First-principles data

When the reaction O-H* + Ru(EtCp)2 → O-Ru(EtCp)* + EtCpH (Ru(EtCp)2 = bis(ethylcyclopentadienyl)ruthenium) at a full inhibitor layer of ethanol (bound by EtOH + OH* → C2H5O* + H2O; 5.4 per nm²), less one molecule per cell, on OH-terminated amorphous Al2O3 (7.2 OH nm⁻²) (surface cell area 1.11 nm², p = 10 Pa) is calculated with transition-state theory on HSE06-D3(BJ)//r2SCAN+rVV10 (remark: not checked against measurements; no saddle was found; one patch of a glass that a learned potential made; the products lie above the transition state; the slab has a lower form; with estimated vibrations), the log10 of the net turnover frequency in s⁻¹ at 150 °C, neglecting competing reactions is -24.2, the log10 of the net turnover frequency in s⁻¹ at 250 °C, neglecting competing reactions is -20.0 and the log10 of the net turnover frequency in s⁻¹ at 350 °C, neglecting competing reactions is -17.2. When the reaction O-TaCl4* + H2O → O-TaCl3(OH)* + HCl (co-reactant's ligand exchange; following O-H* + TaCl5 → O-TaCl4* + HCl; the grafted Ta is bonded to one O and one OH of the surface) on alpha-cristobalite SiO2 (101) surface, single silanol coverage 4.9 /nm² (1.63 nm² surface cell) is calculated with ωB97M-V//r2SCAN+rVV10 (remark: not checked against measurements), the E_ads before reaction (negative = bound) is -1.17 eV, the E_rxn (separated products vs. separated reactants) is 0.09 eV, the overall reaction energy at the best site found, separated reactants to separated products is -0.17 eV, the reaction energy to the adsorbed product state, referenced to the separated reactants, before desorption is -0.31 eV and the desorption energy of the gas-phase product is 0.39 eV.